{"formula": "Hf2TiSnS8", "sg": "Cm, no. 8", "xc": "r2SCAN", "directional harmonic mean hole mass ⟨1/mh*⟩⁻¹ [m_e]": 0.651}
{"formula": "CsPbBrCl2 perovskite", "sg": "P4/mmm, no. 123", "xc": "PBE", "directional harmonic mean hole mass ⟨1/mh*⟩⁻¹ [m_e]": 0.200, "highest zone-center phonon frequency of the computed cell [cm-1]": 98.75}
{"formula": "Al8Te4SeS3", "case": "sheet", "xc": "r2SCAN", "directional harmonic mean hole mass ⟨1/mh*⟩⁻¹ [m_e]": 0.225}
{"formula": "Bi2Te3", "sg": "R-3m", "case": "sheet, 1 layer", "xc": "PBE+D3(BJ)", "directional harmonic mean hole mass ⟨1/mh*⟩⁻¹ [m_e]": 0.575}
{"formula": "WMoSe4", "sg": "Pmma", "case": "sheet, 1 layer", "xc": "rev-vdW-DF2", "directional harmonic mean hole mass ⟨1/mh*⟩⁻¹ [m_e]": 0.552}
{"formula": "Bi2Se2IBr", "sg": "Pmn21, no. 31", "xc": "rev-vdW-DF2", "directional harmonic mean hole mass ⟨1/mh*⟩⁻¹ [m_e]": 0.869}
{"formula": "W3MoS2O6", "sg": "Cm, no. 8", "xc": "r2SCAN", "directional harmonic mean hole mass ⟨1/mh*⟩⁻¹ [m_e]": 0.648}
{"formula": "MgHfZrO5", "sg": "Amm2, no. 38", "xc": "PBE", "remark": "doubtful", "directional harmonic mean hole mass ⟨1/mh*⟩⁻¹ [m_e]": 1.118}
{"formula": "6R-PbI2", "xc": "LDA", "directional harmonic mean hole mass ⟨1/mh*⟩⁻¹ [m_e]": 0.761}
{"formula": "Hf4ZrSe10", "sg": "C2/m, no. 12", "case": "freestanding sheet, 2-layer slab", "xc": "PBE+D3(BJ)", "directional harmonic mean hole mass ⟨1/mh*⟩⁻¹ [m_e]": 0.178}
{"formula": "Ga2AlP2As", "sg": "P3m1", "xc": "PBE+SOC", "directional harmonic mean hole mass ⟨1/mh*⟩⁻¹ [m_e]": 0.192}
{"formula": "2H-WTe2", "sg": "P63/mmc", "xc": "rev-vdW-DF2", "remark": "doubtful", "directional harmonic mean hole mass ⟨1/mh*⟩⁻¹ [m_e]": 0.477}
{"formula": "Ca2SiCO6", "sg": "R32, no. 155", "xc": "PBE", "remark": "doubtful", "directional harmonic mean hole mass ⟨1/mh*⟩⁻¹ [m_e]": 4.579}
{"formula": "Sn5ZnO6", "sg": "Pmm2", "xc": "PBE+D3(BJ)", "remark": "doubtful: the gap is so narrow that the bands may be inverted", "directional harmonic mean hole mass ⟨1/mh*⟩⁻¹ [m_e]": 0.981}
{"formula": "SiSbAsO7", "sg": "P63, no. 173", "xc": "SCAN", "directional harmonic mean hole mass ⟨1/mh*⟩⁻¹ [m_e]": 2.697}
{"formula": "Pb3Sn3S3Te2Se", "sg": "Cm, no. 8", "xc": "r2SCAN+rVV10", "remark": "doubtful", "directional harmonic mean hole mass ⟨1/mh*⟩⁻¹ [m_e]": 0.113}
{"formula": "InGa3Se4", "sg": "Cm, no. 8", "case": "freestanding sheet, 2-layer slab", "xc": "LDA", "directional harmonic mean hole mass ⟨1/mh*⟩⁻¹ [m_e]": 2.319}
{"formula": "WMoTe4", "sg": "C2/m, no. 12", "xc": "rev-vdW-DF2", "remark": "doubtful", "directional harmonic mean hole mass ⟨1/mh*⟩⁻¹ [m_e]": 1.521}
{"formula": "La4AgAuCu2Se8", "sg": "P2, no. 3", "xc": "r2SCAN+D4", "directional harmonic mean hole mass ⟨1/mh*⟩⁻¹ [m_e]": 0.930}
{"formula": "K4BrCl3", "sg": "Im-3m, no. 229", "xc": "PBE", "directional harmonic mean hole mass ⟨1/mh*⟩⁻¹ [m_e]": 1.305, "KCl–KBr mixing energy (Pm-3m endmembers as reference) [meV per atom]": 6.737, "G_VRH [GPa]": 9.22, "VRH Young's modulus [GPa]": 23.76, "highest zone-center phonon frequency of the computed cell [cm-1]": 129.7, "ν_VRH": 0.289}
{"formula": "As4S3Se3", "sg": "Cm, no. 8", "xc": "PBE+D3(BJ)", "remark": "doubtful", "directional harmonic mean hole mass ⟨1/mh*⟩⁻¹ [m_e]": 0.732}
{"formula": "Al6NP2As3", "sg": "Cm, no. 8", "xc": "r2SCAN", "directional harmonic mean hole mass ⟨1/mh*⟩⁻¹ [m_e]": 0.402}
{"formula": "MgHf2O5", "sg": "Cmcm, no. 63", "xc": "PBE", "remark": "doubtful", "directional harmonic mean hole mass ⟨1/mh*⟩⁻¹ [m_e]": 1.047}
{"formula": "Al2Ga4P2As3Sb", "sg": "Cm, no. 8", "xc": "PBEsol", "directional harmonic mean hole mass ⟨1/mh*⟩⁻¹ [m_e]": 0.191, "Ga6P2As3Sb–Al6P2As3Sb mixing energy (Cm endmembers as reference) [meV per atom]": 4.988}
{"formula": "KNaTeO3", "sg": "P3", "xc": "PBE", "directional harmonic mean hole mass ⟨1/mh*⟩⁻¹ [m_e]": 1.868}
{"formula": "SeS2", "sg": "C2", "xc": "rev-vdW-DF2", "directional harmonic mean hole mass ⟨1/mh*⟩⁻¹ [m_e]": 0.455}
{"formula": "MnCdV2O7", "sg": "C2, no. 5", "xc": "r2SCAN+rVV10", "remark": "doubtful", "directional harmonic mean hole mass ⟨1/mh*⟩⁻¹ [m_e]": 1.732}
{"formula": "WMo3S8", "sg": "Cm, no. 8", "xc": "LDA", "directional harmonic mean hole mass ⟨1/mh*⟩⁻¹ [m_e]": 0.736}
{"formula": "MgNiCr2O8", "sg": "C2/m", "xc": "PBEsol", "remark": "doubtful", "directional harmonic mean hole mass ⟨1/mh*⟩⁻¹ [m_e]": 1.803}
{"formula": "YCl3", "sg": "C2/m, no. 12", "case": "freestanding sheet, 2-layer slab", "xc": "rVV10", "remark": "doubtful", "directional harmonic mean hole mass ⟨1/mh*⟩⁻¹ [m_e]": 4.486}
{"formula": "InGaSSe", "sg": "P63mc, no. 186", "xc": "r2SCAN+D3(BJ)", "directional harmonic mean hole mass ⟨1/mh*⟩⁻¹ [m_e]": 0.334}
{"formula": "K5BaSrSb3", "sg": "I-4m2, no. 119", "xc": "PBEsol", "remark": "doubtful", "directional harmonic mean hole mass ⟨1/mh*⟩⁻¹ [m_e]": 0.521}